With RPBE on r2SCAN geometries, we obtain for a struck Ge lattice atom in cubic ordered Si0.5Ge0.5 (F-43m) (bonded to 4 Si, 144-atom cell at 0 K, kicked about 3° off [100], 52° from pointing at a bonded neighbour, on a line that passes 1.8 Å from the Si atom 4.2 Å ahead, one trajectory after a recoil of 17.2 eV) (remark: not checked against measurements) a stored defect energy after relaxation of 5.50 eV.